First-principles data

Calculations on VPd5 [Cmmm, No. 65] with GGA-PBEsol yield a formation energy from the elements of -0.2 eV/atom.
With PET-OMat-S (machine-learned potential), we obtain for Ag2InGaTe4 [I-4] (at 2 GPa) (remark: without LO-TO splitting) a highest phonon wavenumber at q = 0 (without LO–TO splitting) of 196 cm-1.
With PBEsol+D3(BJ)+SOC, we obtain for CsHS [P21/m, No. 11] ((010) biaxial strain, ε = +1%) a calculated electronic band gap of 3.0 eV.
With r²SCAN, we obtain for ScGa2N3 [Imm2, No. 44] an average electron effective mass of 0.30 m0.
With r²SCAN, we obtain for Ag2Pd3Sn2 [R3m, No. 160] a resistivity ρ at 300 K of 11 μΩ cm.
Calculations on Nb2Mo2CN2 [Imm2] with r²SCAN yield a unit-cell parameter a of 4.337 Å, a b of 4.371 Å, a lattice parameter c of 8.520 Å, a mass per unit volume of 8.590 g cm⁻³ and a mean NN distance of 2.141 Å.
Calculations on Hf4N3 [I4/mmm, No. 139] with r²SCAN yield a volume of 13 Å³/atom.
Calculations on ZrNiSn [P63mc, No. 186] (cell parameters taken from ZrPdSn) with GGA-PBEsol (remark: doubtful) yield a resistivity ρ at 300 K of 45 μΩ cm.